| Crystal | Space group | Functional | Result |
|---|---|---|---|
| ScTiBe4 | No. 216 | PBE | maximum local moment m_max 0.69 μ_B; μ_0M_s 0.24 T; absolute value of the spin polarization at E_F 64 %; energy advantage of parallel spin alignment over the best alternative arrangement 33 meV per magnetic atom |
| Gd2O2Te | No. 139 | r2SCAN | maximum local moment m_max 6.85 μ_B; μ_0M_s 0.00 T; energy advantage of parallel spin alignment over the best alternative arrangement -5 meV per magnetic atom |